Calculated properties

formula	symmetry	theory	result
YSc$_{12}$Al$_3$	P4/mmm	r²SCAN	net spin moment 0.20 Bohr magnetons per atom
In$_2$Sn$_2$Bi$_3$	Cmmm	r²SCAN+rVV10	lightness (L*) 94; color coordinate a* 0.00; CIELAB yellow-blue coordinate b* 1; CIELAB chroma C* 1
Zn6InGa8	R-3	r²SCAN	hyperbolic bandwidth 0.00 eV; mean ε2 over 800–2500 nm (interband only, no Drude term) 107
LaYbAl$_3$O$_7$	P2$_1$	r²SCAN	mean net atomic charge of La from Bader analysis 2.19 e; mean net atomic charge of Yb from Bader analysis 1.70 e; mean net atomic charge of Al from Bader analysis 2.55 e; mean net atomic charge of O from Bader analysis -1.65 e
Hf2NbVGe2	Immm, orthorhombic	r²SCAN	electron occupation of the 5d subshell per hafnium atom 3.1; barycentre of the filled part of the Hf 5d band referenced to the Fermi energy -2.11 eV; electron occupation of the 4d subshell per niobium atom 4.4; barycentre of the filled part of the Nb 4d band referenced to the Fermi energy -2.10 eV; electron occupation of the 3d subshell per vanadium atom 3.9; barycentre of the filled part of the V 3d band referenced to the Fermi energy -1.54 eV
Pb$_3$SnTe$_4$	Pmn2$_1$	r²SCAN+rVV10	electron occupation of the 5s subshell per tellurium atom 1.8; mean energy of the filled tellurium 5s states measured from the valence band edge -10.91 eV; electron occupation of the 5p subshell per tellurium atom 4.4; mean energy of the filled tellurium 5p states measured from the valence band edge -2.26 eV
Ba$_2$BiFeSe$_5$	Pnma	r²SCAN+rVV10	E_above_hull 0.0 meV atom⁻¹; cohesive energy per atom 4.18 eV/atom; ρ$_{calc}$ 5.83 g/cm^3; formation energy with SOC -1.327 eV/atom
RhPt$_4$	I4/m	r²SCAN	partial DOS of Rh 4d states at E$_F$ per eV and Rh atom 1.39; partial DOS of Pt 5d states at E$_F$ per eV and Pt atom 1.16
Sc3Ru3As2P	P-62m	r²SCAN	electron occupation of the 3d subshell per scandium atom 1.9; barycentre of the filled part of the Sc 3d band referenced to the Fermi energy -2.93 eV; electron occupation of the 4d subshell per ruthenium atom 7.4; barycentre of the filled part of the Ru 4d band referenced to the Fermi energy -2.72 eV; electron occupation of the 4s subshell per arsenic atom 1.5; barycentre of the filled part of the As 4s band referenced to the Fermi energy -12.22 eV
Pt$_3$Si	I4/mcm	r²SCAN	mean ε2 over 800–2500 nm (interband only, no Drude term) 38
ScPd6Sn	P4/mmm	r²SCAN	DOS(E$_F$) (with SOC) 0.31 per eV per atom
Na$_3$TiCl$_6$	P2$_1$/c	r²SCAN+U	elastic tensor component C$_{11}$ 38.5 GPa; elastic tensor component C$_{12}$ 20.3 GPa; elastic tensor component C$_{13}$ 13.0 GPa; elastic tensor component C$_{22}$ 49.8 GPa; elastic tensor component C$_{23}$ 15.7 GPa; elastic tensor component C$_{33}$ 43.5 GPa
TiWCu	P4/nmm	r²SCAN	theoretical band gap with SOC 0.00 eV
RbFeF$_3$	Cmmm	r²SCAN+U	theoretical electronic band gap 3.36 eV
Ca$_3$AgSi$_3$	C2/m	r²SCAN	unscreened Drude plasma energy 2.56 eV; smallest principal Drude plasma energy ħω_p 1.25 eV; ħω of the lowest plasmon 13.38 eV; total solar absorptance of an opaque surface 58 %; T$_{lum}$ (film thickness 10 nm) 30 %; hyperbolic bandwidth 0.15 eV
Sr$_2$LaTaO$_6$	P2$_1$/c	r²SCAN	electron effective mass 0.99 m0